With HSE06 on r2SCAN+rVV10 geometries, we obtain for a two-layer MgCl2 slab with parallel orientation and AbC-AbC stacking order (site letters run upward through the stack, cations lowercase and anions uppercase) (remark: not checked against measurements) an E_VBM − E_vac (top-side vacuum, k at 0.21 of Γ→K) of -9.137 eV, a fraction of the VBM state localized on layer 1 from the bottom of 50 % and a fraction of the VBM state localized on layer 2 from the bottom of 50 %.
With r2SCAN molecular dynamics, we obtain for the recoil ejection of AlF from the surface of aluminum (100) (clean starting surface, added fluorine coverage 12.6 nm⁻²) (kick along the outward normal to the group AlF as a whole with ligands that it shared with its neighbours, which has 5 Al-F, 2 Al-Al and 1 F-Al bonds to the surface and whose Al lies 1.16 Å below the highest atom, 1.27 nm² cell at 0 K) (remark: this method missed its lab check on differences between elements' cohesive energies; it probably has to squeeze past another atom; the threshold for a recoil of one of its atoms alone could be quite different) a recoil energy at the ejection threshold of 13.1 eV and a ratio of threshold recoil energy to frozen-atom removal energy of 1.35.